With DFT-r2SCAN, we obtain for NaLa₂NS₂ in P3̄m1 a volume of 22.8 Å³/atom. With DFT-r2SCAN, we obtain for CsTh₆Al₇Sn₂Si₉ in P6̄m2 a volume of 23.2 Å³/atom.